Simulation summary

1. adsorbate-free Ir (111) facet, surface Ir atom (bonded to 9 Ir, and to Ga of the adsorbate; level with the adsorbate-free surface's top heavy atom; one of 3 alike) beside the adsorbed product of the step GaMe3 → GaMe2* + Me*, at a coverage of 0.98/nm²: r2SCAN on r2SCAN+rVV10 geometries (remark: the product may have lower forms) Bader charge of Ir (ground state) -0.14 e, Bader charge of Ir (with the core hole, counting its charge) -0.29 e, range of the initial-state Ir 4f7/2 shifts over the like atoms (highest less lowest) 0.12 eV